DFT results

BEEF-vdW run on orthorhombic Ca2Ru2O7 (space group Imma), substitutional Co impurity at the Ru site (Co_Ru) (site 1 of 2), 1/8 substitution (remark: doubtful) finished: electronic DOS in a window of about ±0.4 eV centered on the Fermi energy = 0.513 states/eV per atom, spin polarization around the Fermi energy = -10.65 %, cell spin magnetic moment = 1.645 μ_B, maximum atom-resolved spin moment = 1.601 μ_B